Computed values

r2SCAN+rVV10 gives tetragonal TiH2 (101)/trigonal Co2AlSi2 (11-20) a work of separation of 2.45 J/m², a shortest distance across of 1.64 Å and a contact potential of -0.88 eV.
r2SCAN+rVV10 gives Sn (100)/KBr (001) (remark: this method failed a lab check: a work of adhesion's change between two substrates) a work of separation of 0.26 J/m², a work of adhesion (at most twice the metal's surface energy) of 0.26 J/m² and a contact angle of 124 degrees.
r2SCAN+rVV10 gives Ca (111)/Ta2Si (101) a work of separation of 2.08 J/m², a work of adhesion (at most twice the metal's surface energy) of 1.12 J/m², a contact angle of 0 degrees and a spacing of 2.35 Å.
r2SCAN+rVV10 gives cubic AlAs (110)/tetragonal ZnSnAs2 (110) a work of separation of 1.73 J/m², a shortest distance across of 2.45 Å and an interface dipole of 0.00 eV.